Calculated properties

* rhombohedral gallium telluride (space group R$\bar{3}$m, no. 166): r2SCAN+rVV10 Ga phonon band center 163 cm⁻¹, Te phonon band center 106 cm⁻¹